[r²SCAN] VMo₄(001) slab [C2/m], 5.3 Å film: γ_surf = 3.30 J/m²